Simulation summary

monoclinic HfO2 in P21/c, interstitial Ti, net spin 1 μB at charge +1 and 0 μB at charge 0; HSE06 (remark: the spin is unsure; such barriers missed their lab check, and real ones can be far lower); Eb,n (classical, CC diagram, q = +1 before capture): 0.00 eV; nonradiative electron capture barrier in the Marcus approximation, charge state +1 before capture: 0.00 eV